Calculated properties

Hf3B2N (P-3m1, No. 164) | HSE | near-Fermi-level density of states (DOS, window half-width ≈ 0.2 eV) 0.223 states/eV per atom
Ge2SiN4 (I-42d), +2% uniaxial strain along [001], other dimensions held | evGW0@PBEsol | calculated energy gap 4.3 eV
TaTi2 (Fd-3m) | PET-OMat-S (machine-learned potential) | longitudinal wave speed cL in a polycrystal 3.907 km s⁻¹ | transverse acoustic velocity vT in polycrystalline form 1.204 km s⁻¹ | elastic Debye temperature θD 157.6 K
MgZr2Mo (P4/mmm, No. 123) | RPA@r2SCAN | formation energy from the elements 0.0 eV/atom
CrAu3 (I4/mmm, No. 139) | r²SCAN | longitudinal wave speed cL in a polycrystal 3.545 km s⁻¹ | transverse acoustic velocity vT in polycrystalline form 1.633 km s⁻¹ | elastic Debye temperature θD 213.3 K
B20 RuGe (P213), +1.5% uniaxial strain along [001] | PET-OMat-S (machine-learned potential) | energy difference ΔE with respect to the unstrained lattice 1.297 meV/atom | σ_uniaxial (tensile > 0) 1.815 GPa
C10H6Cl2AuI4N2 (P-1) | rev-vdW-DF2 (remark: doubtful: it includes the strain energy of another functional's geometry) | formation energy from the elements 0.0 eV/atom
Ga2P2SnO8 (P-3, No. 147) | BEEF-vdW | formation energy from the elements -1.8 eV/atom
MoPd2 (Immm, No. 71) | PBEsol+DMFT | highest long-lived on-site d-electron moment in the paramagnetic (PM) phase 0.179 μB | largest unscreened (instantaneous) d-shell local moment 1.841 μB | quasiparticle mass enhancement factor m*/mb 1.151
In2Ga3AlAs6 (C222), +1.5% biaxial strain in the (001) plane | TM | V/N 25 Å^3/atom
Ba5Sr3Ca2Zn2 (I4mm, No. 107), I4mm atomic arrangement with 29% mixed pairs | HSE12s+SOC | calculated energy gap 0.0 eV
CoNi5Cu4 (P4/mmm, No. 123) | MS1 | net magnetic moment μ 0.4 μB/atom
BaAg2ZnSb (Imm2) | PET-MAD-S 1.6 (machine-learned potential) | min. optical phonon freq. at Γ (imag. as negative) 42.90 cm⁻¹
C11H8BrN3O (P-1, No. 2), external pressure of 4 GPa | rev-vdW-DF2 | harmonic average of the effective mass of holes over crystal directions 1.758 mₑ
Cu2Bi2HfO4SeS (Cmcm) | HSE | calculated energy gap 1.3 eV
Nb2Mn3Co (R-3m, No. 166) | MACE-MPA-0 (machine-learned potential) | VRH shear modulus G 61.21 GPa | Young's modulus (Voigt–Reuss–Hill average) 163.5 GPa | elastic tensor component C11 256.0 GPa | elastic tensor component C12 147.1 GPa | elastic tensor component C13 111.2 GPa | elastic tensor component C33 247.4 GPa
Lu6TeO12 (R-3), on the lattice of Bi6TeO12 | MS2 | effective mass of electrons 0.47 mₑ
Ca4HfPtO8 (P2/m), -1.5% biaxial strain in the (010) plane | PET-OMAD-S (machine-learned potential) | V/N 12 Å^3/atom
In5NAs4 (I4/mmm) | r2SCAN-L | near-Fermi-level density of states (DOS, window half-width ≈ 0.2 eV) 0.478 states/eV per atom
In2Ga3As5 (Imm2, No. 44), (001) biaxial strain, ε = +1% | MACE-MPA-0 (machine-learned potential) | energy difference ΔE with respect to the unstrained lattice 0.948 meV/atom | average in-plane stress (tensile positive) 0.575 GPa
MnFeCo6 (Cmmm, No. 65) | PBEsol+DMFT | highest long-lived on-site d-electron moment in the paramagnetic (PM) phase 1.257 μB | largest unscreened (instantaneous) d-shell local moment 2.414 μB | quasiparticle mass enhancement factor m*/mb 2.035
YB (Cmcm) | GGA-PBEsol | transverse acoustic velocity vT in polycrystalline form 3.259 km s⁻¹ | elastic Debye temperature θD 411.3 K
Mn2Co4AlGe (R-3m, No. 166) | optPBE-vdW | V/N 12 Å^3/atom
TaCo8 (I4/mmm) | SevenNet-0 (machine-learned potential) | formation energy from the elements -0.1 eV/atom